At the r²SCAN+D3(BJ) level, Mg2HgSn in No. 225 shows a formation energy of -0.17 eV per atom.

At the r²SCAN+SOC level, In2Ga2SbAs3 in No. 8 shows a formation energy of -0.35 eV per atom.